Simulation summary

Q: What does HSE06 hybrid DFT give for tetragonal GeV₂O₆ (No. 136)?
A: The formation energy is -2.28 eV/atom.

Task: estimate the r2SCAN meta-GGA result for anti-Ruddlesden-Popper Ca₄P₂O (spin-restricted).
Answer: calculated band gap 1.62 eV